DFT results

According to r2SCAN+rVV10, silicon monotelluride (Cmc2₁) has a phononic thermal conductivity κph parallel to the crystallographic a axis at room temperature from the BTE at the r2SCAN level of 13.23 W m-1 K-1, a b-axis κl at room temperature obtained by solving the BTE with the r²SCAN functional of 1.58 W m-1 K-1, a κL,c(300 K) from DFT (r2SCAN) + phonon BTE of 13.89 W m-1 K-1, a phonon mean free path at 50% cumulative lattice thermal conductivity at room temperature (BTE, r2SCAN) of 27.7 nm, a mean κ_lat at room temperature with no phonon–isotope scattering (r2SCAN phonon BTE) of 10.08 W m-1 K-1 and a 4-phonon to total scattering rate ratio for heat-carrying modes (phonon BTE, r2SCAN, 300 K) of 9.7 %.
According to DFT-r2SCAN, RuY₃O₇ (C222₁) (remark: without scattering by spins) has a phononic thermal conductivity κph parallel to the crystallographic a axis at room temperature from the BTE at the r2SCAN level of 1.92 W m-1 K-1, a b-axis κl at room temperature obtained by solving the BTE with the r²SCAN functional of 1.87 W m-1 K-1, a κL,c(300 K) from DFT (r2SCAN) + phonon BTE of 3.07 W m-1 K-1, a mean κ_lat at room temperature with no phonon–isotope scattering (r2SCAN phonon BTE) of 2.29 W m-1 K-1 and a maximum directional lattice thermal conductivity at room temperature from the Boltzmann transport equation with r2SCAN of 3.07 W m-1 K-1.
According to DFT-r2SCAN, BiCdO3 (R3) has a phononic thermal conductivity κph parallel to the crystallographic a axis at room temperature from the BTE at the r2SCAN level of 3.08 W m-1 K-1, a b-axis κl at room temperature obtained by solving the BTE with the r²SCAN functional of 3.08 W m-1 K-1, a κL,c(300 K) from DFT (r2SCAN) + phonon BTE of 2.27 W m-1 K-1, a phonon mean free path at 50% cumulative lattice thermal conductivity at room temperature (BTE, r2SCAN) of 42.9 nm, a mean κ_lat at room temperature with no phonon–isotope scattering (r2SCAN phonon BTE) of 2.81 W m-1 K-1 and a 4-phonon to total scattering rate ratio for heat-carrying modes (phonon BTE, r2SCAN, 300 K) of 8.0 %.
At the DFT-r2SCAN level, GaScO₃ (P6₃cm) shows a phononic thermal conductivity κph parallel to the crystallographic a axis at room temperature from the BTE at the r2SCAN level of 12.84 W m-1 K-1, a b-axis κl at room temperature obtained by solving the BTE with the r²SCAN functional of 12.84 W m-1 K-1, a κL,c(300 K) from DFT (r2SCAN) + phonon BTE of 13.39 W m-1 K-1, a phonon mean free path at 50% cumulative lattice thermal conductivity at room temperature (BTE, r2SCAN) of 58.2 nm, a mean κ_lat at room temperature with no phonon–isotope scattering (r2SCAN phonon BTE) of 13.27 W m-1 K-1 and a 4-phonon to total scattering rate ratio for heat-carrying modes (phonon BTE, r2SCAN, 300 K) of 3.0 %.
According to DFT-r2SCAN, Sr₆ScGaB₆O₁₈ (R-3) has a phononic thermal conductivity κph parallel to the crystallographic a axis at room temperature from the BTE at the r2SCAN level of 2.39 W m-1 K-1, a b-axis κl at room temperature obtained by solving the BTE with the r²SCAN functional of 2.39 W m-1 K-1, a κL,c(300 K) from DFT (r2SCAN) + phonon BTE of 3.21 W m-1 K-1, a phonon mean free path at 50% cumulative lattice thermal conductivity at room temperature (BTE, r2SCAN) of 26.8 nm, a mean κ_lat at room temperature with no phonon–isotope scattering (r2SCAN phonon BTE) of 2.68 W m-1 K-1 and a 4-phonon to total scattering rate ratio for heat-carrying modes (phonon BTE, r2SCAN, 300 K) of 6.5 %.
According to DFT-r2SCAN, α-Ga4GeO8 (C2/m) has a phononic thermal conductivity κph parallel to the crystallographic a axis at room temperature from the BTE at the r2SCAN level of 9.34 W m-1 K-1, a b-axis κl at room temperature obtained by solving the BTE with the r²SCAN functional of 22.52 W m-1 K-1, a κL,c(300 K) from DFT (r2SCAN) + phonon BTE of 12.31 W m-1 K-1, a phonon mean free path at 50% cumulative lattice thermal conductivity at room temperature (BTE, r2SCAN) of 55.8 nm, a mean κ_lat at room temperature with no phonon–isotope scattering (r2SCAN phonon BTE) of 15.19 W m-1 K-1 and a 4-phonon to total scattering rate ratio for heat-carrying modes (phonon BTE, r2SCAN, 300 K) of 4.4 %.
According to DFT-r2SCAN, Cu2CdSiS4 (Pmn21) has a phononic thermal conductivity κph parallel to the crystallographic a axis at room temperature from the BTE at the r2SCAN level of 4.33 W m-1 K-1, a b-axis κl at room temperature obtained by solving the BTE with the r²SCAN functional of 3.36 W m-1 K-1, a κL,c(300 K) from DFT (r2SCAN) + phonon BTE of 4.34 W m-1 K-1, a phonon mean free path at 50% cumulative lattice thermal conductivity at room temperature (BTE, r2SCAN) of 142.6 nm, a mean κ_lat at room temperature with no phonon–isotope scattering (r2SCAN phonon BTE) of 4.05 W m-1 K-1 and a 4-phonon to total scattering rate ratio for heat-carrying modes (phonon BTE, r2SCAN, 300 K) of 14.0 %.
At the DFT-r2SCAN level, PdCa₄O₆ (R-3c) shows a phononic thermal conductivity κph parallel to the crystallographic a axis at room temperature from the BTE at the r2SCAN level of 3.46 W m-1 K-1, a b-axis κl at room temperature obtained by solving the BTE with the r²SCAN functional of 3.46 W m-1 K-1, a κL,c(300 K) from DFT (r2SCAN) + phonon BTE of 5.45 W m-1 K-1, a phonon mean free path at 50% cumulative lattice thermal conductivity at room temperature (BTE, r2SCAN) of 13.7 nm, a mean κ_lat at room temperature with no phonon–isotope scattering (r2SCAN phonon BTE) of 4.15 W m-1 K-1 and a 4-phonon to total scattering rate ratio for heat-carrying modes (phonon BTE, r2SCAN, 300 K) of 9.0 %.
According to DFT-r2SCAN, FeMnLiO₄ (Imma) (remark: without scattering by spins) has a phononic thermal conductivity κph parallel to the crystallographic a axis at room temperature from the BTE at the r2SCAN level of 17.07 W m-1 K-1, a b-axis κl at room temperature obtained by solving the BTE with the r²SCAN functional of 13.29 W m-1 K-1, a κL,c(300 K) from DFT (r2SCAN) + phonon BTE of 14.06 W m-1 K-1, a mean κ_lat at room temperature with no phonon–isotope scattering (r2SCAN phonon BTE) of 14.89 W m-1 K-1 and a maximum directional lattice thermal conductivity at room temperature from the Boltzmann transport equation with r2SCAN of 17.07 W m-1 K-1.
According to DFT-r2SCAN, delta′-strontium metasilicate (P2₁/c) has a phononic thermal conductivity κph parallel to the crystallographic a axis at room temperature from the BTE at the r2SCAN level of 2.31 W m-1 K-1, a b-axis κl at room temperature obtained by solving the BTE with the r²SCAN functional of 2.21 W m-1 K-1, a κL,c(300 K) from DFT (r2SCAN) + phonon BTE of 2.22 W m-1 K-1, a phonon mean free path at 50% cumulative lattice thermal conductivity at room temperature (BTE, r2SCAN) of 24.2 nm, a mean κ_lat at room temperature with no phonon–isotope scattering (r2SCAN phonon BTE) of 2.17 W m-1 K-1 and a 4-phonon to total scattering rate ratio for heat-carrying modes (phonon BTE, r2SCAN, 300 K) of 13.0 %.
According to r2SCAN+rVV10, SnIn₂Sr₂S₇ (P2₁/m) has a phononic thermal conductivity κph parallel to the crystallographic a axis at room temperature from the BTE at the r2SCAN level of 1.80 W m-1 K-1, a b-axis κl at room temperature obtained by solving the BTE with the r²SCAN functional of 3.34 W m-1 K-1, a κL,c(300 K) from DFT (r2SCAN) + phonon BTE of 1.56 W m-1 K-1, a phonon mean free path at 50% cumulative lattice thermal conductivity at room temperature (BTE, r2SCAN) of 30.7 nm, a mean κ_lat at room temperature with no phonon–isotope scattering (r2SCAN phonon BTE) of 2.22 W m-1 K-1 and a 4-phonon to total scattering rate ratio for heat-carrying modes (phonon BTE, r2SCAN, 300 K) of 5.9 %.
According to DFT-r2SCAN, Al₂BeTe₄ (I-4) has a phononic thermal conductivity κph parallel to the crystallographic a axis at room temperature from the BTE at the r2SCAN level of 9.93 W m-1 K-1, a b-axis κl at room temperature obtained by solving the BTE with the r²SCAN functional of 9.93 W m-1 K-1, a κL,c(300 K) from DFT (r2SCAN) + phonon BTE of 9.79 W m-1 K-1, a phonon mean free path at 50% cumulative lattice thermal conductivity at room temperature (BTE, r2SCAN) of 90.4 nm, a mean κ_lat at room temperature with no phonon–isotope scattering (r2SCAN phonon BTE) of 10.71 W m-1 K-1 and a 4-phonon to total scattering rate ratio for heat-carrying modes (phonon BTE, r2SCAN, 300 K) of 7.9 %.
At the r2SCAN+rVV10 level, Ga₆Cs₂Ge₃Te₁₄ (P-3m1) shows a phononic thermal conductivity κph parallel to the crystallographic a axis at room temperature from the BTE at the r2SCAN level of 0.41 W m-1 K-1, a b-axis κl at room temperature obtained by solving the BTE with the r²SCAN functional of 0.41 W m-1 K-1, a κL,c(300 K) from DFT (r2SCAN) + phonon BTE of 0.62 W m-1 K-1, a phonon mean free path at 50% cumulative lattice thermal conductivity at room temperature (BTE, r2SCAN) of 13.2 nm, a mean κ_lat at room temperature with no phonon–isotope scattering (r2SCAN phonon BTE) of 0.49 W m-1 K-1 and a 4-phonon to total scattering rate ratio for heat-carrying modes (phonon BTE, r2SCAN, 300 K) of 17.9 %.
According to r2SCAN+rVV10, SnGa₄Sb₂Se (I-42m) has a phononic thermal conductivity κph parallel to the crystallographic a axis at room temperature from the BTE at the r2SCAN level of 11.65 W m-1 K-1, a b-axis κl at room temperature obtained by solving the BTE with the r²SCAN functional of 11.65 W m-1 K-1, a κL,c(300 K) from DFT (r2SCAN) + phonon BTE of 9.62 W m-1 K-1, a phonon mean free path at 50% cumulative lattice thermal conductivity at room temperature (BTE, r2SCAN) of 152.2 nm, a mean κ_lat at room temperature with no phonon–isotope scattering (r2SCAN phonon BTE) of 11.17 W m-1 K-1 and a r2SCAN+rVV10 four-phonon scattering fraction for heat-carrying modes at room temperature of 12.8 %.
At the DFT-r2SCAN level, sulvanite-type Cu3VTe4 (P-43m) shows a phononic thermal conductivity κph parallel to the crystallographic a axis at room temperature from the BTE at the r2SCAN level of 6.33 W m-1 K-1, a b-axis κl at room temperature obtained by solving the BTE with the r²SCAN functional of 6.33 W m-1 K-1, a κL,c(300 K) from DFT (r2SCAN) + phonon BTE of 6.33 W m-1 K-1, a phonon mean free path at 50% cumulative lattice thermal conductivity at room temperature (BTE, r2SCAN) of 99.6 nm, a mean κ_lat at room temperature with no phonon–isotope scattering (r2SCAN phonon BTE) of 6.47 W m-1 K-1 and a 4-phonon to total scattering rate ratio for heat-carrying modes (phonon BTE, r2SCAN, 300 K) of 12.0 %.
According to DFT-r2SCAN, BaMg₂P₂O₈ (R-3) has a phononic thermal conductivity κph parallel to the crystallographic a axis at room temperature from the BTE at the r2SCAN level of 5.86 W m-1 K-1, a b-axis κl at room temperature obtained by solving the BTE with the r²SCAN functional of 5.86 W m-1 K-1, a κL,c(300 K) from DFT (r2SCAN) + phonon BTE of 2.23 W m-1 K-1, a phonon mean free path at 50% cumulative lattice thermal conductivity at room temperature (BTE, r2SCAN) of 10.1 nm, a mean κ_lat at room temperature with no phonon–isotope scattering (r2SCAN phonon BTE) of 4.70 W m-1 K-1 and a 4-phonon to total scattering rate ratio for heat-carrying modes (phonon BTE, r2SCAN, 300 K) of 8.5 %.